- Co-Ir compound Co7Ir in Fm-3m: r2SCAN site moments (Ir) 0.79 μB
- Sr3Fe2ZrO9 in P-3m1: r2SCAN+U site moments (Fe) 3.48 μB
- Ba-Co-Sn compound Ba3Co4Sn16 in I4/mmm: r2SCAN site moments (Co) 0.33 μB
- cesium rubidium uranium fluoride (Cs2RbUF8) in I-4m2: r2SCAN+U site moments (U) 0.87 μB
- Cs2 F4 Np1 O2 in C2/m: r2SCAN site moments (Np) 0.81 μB, site moments (O) -0.03 μB
- Hf-Fe-Al compound HfFe2Al5 in I4/mmm: r2SCAN site moments (Fe) 2.46 μB
- Y-Zr compound Y4Zr in I4/m: r2SCAN site moments (Zr) -0.20 μB
- FrCrN2 in Fd-3m: r2SCAN site moments (Cr) 1.04 μB, site moments (N) -0.17 μB